InGaZnO4 (space group P2/m), Se on O's site, with its cations ordered, on the O site with 1 Ga + 3 In neighbours at a mean 2.15 Å, net spin 1 μB at charge +1 and 0 μB at charge 0, in a metastable form at charge +1 by hybrid DFT (HSE06) (remark: one charge is never the lowest (negative U)) -> mass-weighted displacement ΔQ between the charge states (+1/0) 2.96 amu^½ Å, largest displacement of an atom between the charge states (+1/0) 0.24 Å
Zn/Co(0001) (single adatom) by RPBE (remark: the same calculation in r2SCAN+rVV10 missed its lab check on barriers) -> hopping diffusion barrier in the easiest direction 0.048 eV
P on S's site in free-standing monolayer GeS (puckered) by r2SCAN+rVV10 (remark: a lower bound, as the guest's own compounds aren't counted; not checked against measurements) -> formation energy when neutral (Ge-rich, with P from black P) 1.42 eV, formation energy when neutral (S-rich, with P from black P) 1.74 eV
the 180° domain wall on (010) in polar orthorhombic (Pca21) HfO2, with the tetragonal pattern kept and the polar layers shifted by half a cell by r2SCAN+rVV10 -> mean bond length of Hf (inside a domain) 2.143 Å, mean bond length of Hf (at the wall) 2.178 Å, mean bond length of Hf (at the moving wall's transition state) 2.127 Å